GGA-PBEsol run on ClCu4I3 in Cm, monoclinic finished: wavenumber of the lowest-lying optical phonon at the Brillouin zone centre (negative if imaginary) = 30.44 cm^-1
MACE-MPA-0 (machine-learned potential) run on Al3C4Ta2 in P6_3/mmc, hexagonal finished: wavenumber of the lowest-lying optical phonon at the Brillouin zone centre (negative if imaginary) = 42.05 cm^-1
MACE-MPA-0 (machine-learned potential) run on WMoSe4, sheet, +1.5% uniaxial strain in its plane, at right angles to a shortest lattice vector finished: wavenumber of the lowest-lying optical phonon at the Brillouin zone centre (negative if imaginary) = 99.86 cm^-1
PET-OMAD-S (machine-learned potential) run on Al2AsP in R3m finished: wavenumber of the lowest-lying optical phonon at the Brillouin zone centre (negative if imaginary) = 80.83 cm^-1
PET-MAD-S 1.6 (machine-learned potential) run on ScGa2AlS6 in R3 finished: wavenumber of the lowest-lying optical phonon at the Brillouin zone centre (negative if imaginary) = 89.21 cm^-1
GGA-PBE run on GeSe, 2D form, both in-plane lattice constants changed by -3% finished: wavenumber of the lowest-lying optical phonon at the Brillouin zone centre (negative if imaginary) = 74.22 cm^-1
PBE+D3(BJ) run on MoS4Sn in P-6m2, hexagonal, +2% (0001) biaxial strain finished: wavenumber of the lowest-lying optical phonon at the Brillouin zone centre (negative if imaginary) = -25.12 cm^-1
DFT-LDA run on NaS2Zr in R3m, rhombohedral finished: wavenumber of the lowest-lying optical phonon at the Brillouin zone centre (negative if imaginary) = 142.1 cm^-1